When the ZnTi8Sb2(001) surface [C2/m, #12] (12.7 Å thick) is calculated with r2SCAN, the work function φ is 3.7 eV.

When the SnCuBa(010) surface [C2/m, #12] (8.7 Å thick) is calculated with N12, the work function φ is 2.9 eV.

We ran PBEsol on the α-chromium(311) surface (8.9 Å thick) and found that its work function φ is 4.1 eV. When Cr (Im-3m) is measured, the work function is 4.4 eV (photoelectric).

We ran MVS on the Sn3CuAu(110) surface [P-1, #2] (7.6 Å thick) and found that its work function φ is 4.3 eV.

When the VTiZr2N4(11-20) surface [R3m, #160] (6.2 Å thick) is calculated with PBEsol, the work function φ is 3.1 eV.

We ran HSEsol on the NiMgSi(110) surface [Pnma, #62] (10.1 Å thick) and found that its work function φ is 4.3 eV.

We ran HSE06 on a (010)-oriented film of In5Rh2Ba (ca. 8 Å thick, in the ordered crystal's own setting, outermost In sites occupied by Mg) and found that its work function φ is 3.2 eV.

We ran mBEEF on the (101) surface of PtTe [P42/mmc] (10.2 Å film) and found that its work function φ is 5.3 eV.

We ran PBEsol on Ga substituting for Ti in a sheet of HfTiSSe3 (1 in 6) and found that its work function φ is 5.7 eV.

When the Bi2In2CuAg(110) surface [F222, #22] (7.2 Å thick) is calculated with r²SCAN+SOC, the work function φ is 4.1 eV.

We ran HSE06 on the Cu2Ag7(100) surface [P-1, #2] (14.4 Å thick) (remark: doubtful: a label or description may not fit the structure that was computed) and found that its work function φ is 4.0 eV.

When the ZnMgSr(11-20) surface [P-6m2, #187] (12.0 Å thick) is calculated with HSE06, the work function φ is 3.0 eV.

We ran r2SCAN on the (311) surface of PtCu3 [Pm-3m] (4.4 Å film) and found that its work function φ is 5.0 eV.

We ran PBEsol on the (100) surface of CeIr2Sn2 [P4/nmm] (6.6 Å film) and found that its work function φ is 3.8 eV.

We ran r2SCAN on the FeCuSr2O3S(100) surface [P4/nmm, #129] (5.8 Å thick) and found that its work function φ is 3.2 eV.

When the Pt2SmGe2(100) surface [P4/nmm, #129] (4.3 Å thick) is calculated with PBEsol+SOC, the work function φ is 4.0 eV.

We ran PBEsol on the (110) surface of Ta2VFe [Fm-3m] (10.8 Å film) and found that its work function φ is 4.7 eV.

We ran r²SCAN+SOC on the Nb3Hf2C2N3(100) surface [C2/m, #12] (9.2 Å thick) and found that its work function φ is 4.5 eV.

When the La2O(110) surface [P4/mmm, #123] (7.7 Å thick) is calculated with HISS, the work function φ is 2.4 eV.

When the Y3Ge2Si2(001) surface [C2/m, #12] (20.0 Å thick) is calculated with r2SCAN, the work function φ is 2.9 eV.

We ran LDA on the C40 titanium disilicide(0001) surface [P6_222, #180] (6.5 Å thick) and found that its work function φ is 4.0 eV. As measured, TiSi2 (Fddd) has a work function of 4 eV (approximate mid-value of reported values).

We ran HSE06 on the GaNiFeMn(110) surface [F-43m, #216] (6.0 Å thick) (remark: doubtful) and found that its work function φ is 4.8 eV.

When the Ru6Ti5As(001) surface [Immm, #71] (19.3 Å thick) is calculated with HSE06, the work function φ is 4.7 eV.

We ran optB88-vdW on the Sn3Ag8(100) surface [C2/m, #12] (13.6 Å thick) and found that its work function φ is 4.4 eV.